First-principles data

## amorphous AlF3, reaction Al* + 3 F* + 2 Hacac(g) → Al vacancy + AlF(acac)2(g) + 2 HF(g) at a top Al atom (originally bonded to 5 F), 1.39 nm² cell
r²SCAN+rVV10 results
remark: this method missed its lab check on which materials etch; one site of one small amorphous model
energy of the overall reaction per atom removed: 3.28 eV

## Al3Sc (Pm-3m), F migration by the interstitial mechanism
PBEsol on rescaled r²SCAN geometries results
remark: not checked against measurements
migration energy for three-dimensional diffusion excluding zero-point energy: 0.50 eV
ZPE-corrected 3D migration barrier (ZPE from r2SCAN): 0.50 eV

## 4H-CSi (P6_3mc), N interstitial
DD-RSH-CAM results
remark: a lower state may be missing; a charge may not be stable; this method missed its lab check
most positive stable charge state: 2 e

## β-Ga2O3 (C2/m), N on O's site next to N on O's site, charge -1, spin 1/2, on the O site with 3 Ga at a mean 1.87 Å and the O site with 3 Ga at a mean 1.87 Å, about C2h symmetry, nucleus: Ga with 1 N at 1.85 Å and 3 O at 1.85 to 1.88 Å, 1.85 Å from the atom with the most spin, mean of 4 alike
PBEsol on HSE06 geometries results
remark: this charge is never the stable one
⁶⁹Ga quadrupole coupling constant: -26.0 MHz
local spin population from Voronoi analysis: 0.003 electrons